alpha-quartz SiO2 [P3221], interstitial O, charge -1, spin 1/2, about C1 symmetry, nucleus: O with 2 Si at 1.60 Å, 2.73 Å from the atom with the most spin / r2SCAN on HSE06 geometries / ¹⁷O quadrupole coupling constant: -5.40 MHz / ∫(ρ↑ − ρ↓) dV over the atom's Voronoi cell: 0.012 electrons
monoclinic hafnium(IV) oxide [#14], substitutional indium on the hafnium site, charge 0, spin 1/2, about C1 symmetry, nucleus: O with 2 Hf at 2.07 to 2.11 Å, 1 O at 2.33 Å and 1 In at 2.49 Å, with the most spin / r2SCAN on HSE06 geometries (remark: a lower, rearranged state exists) / ¹⁷O quadrupole coupling constant: -10.3 MHz / ∫(ρ↑ − ρ↓) dV over the atom's Voronoi cell: 0.566 electrons
alpha-aluminum(III) oxide, defect pair of substitutional germanium on the aluminum site and an oxygen vacancy, charge 0, spin 1/2, about C1 symmetry, nucleus: O with 3 Al at 1.84 to 1.97 Å and 1 Ge at 1.95 Å, 1.95 Å from the atom with the most spin / r2SCAN on HSE06 geometries (remark: the sign means little, as η is near 1) / ¹⁷O quadrupole coupling constant: 2.27 MHz